Computed values

Calculations on Si₃Ge(112) [diamond structure (110)]/SnTe(110) with r2SCAN+rVV10 with HSE06 band edges yield a valence-band edge of Si₃Ge above that of SnTe of -0.440 eV and a conduction-band edge of Si₃Ge above that of SnTe of 0.130 eV.

Calculations on Fm-3m K2Te(110) on Pnma La2TiO5(100) with r2SCAN+rVV10 with HSE06 band edges yield a valence-band edge of K₂Te above that of La₂TiO₅ of 2.09 eV and a conduction-band edge of K₂Te above that of La₂TiO₅ of -0.226 eV.